DFT results

With r2SCAN, we obtain for an O atom (bonded to 1 In, 2 Ga and 1 Zn; 2.58 Å from the defect) at an O vacancy holding two H (charge +2; as one H on metal and a hydroxyl; the missing O was bonded to 1 In, 1 Ga and 1 Zn; nearest metals Zn at 1.9 Å, Ga at 2.0 Å, In at 2.5 Å, Ga at 2.7 Å and Ga at 3.1 Å) in am-InGaZnO4 (remark: such values missed their lab check; a learned potential made the glass; the sign means little, as η is near 1) a quadrupole coupling C_Q of ¹⁷O of -3.68 MHz and a field-gradient asymmetry η of 0.96.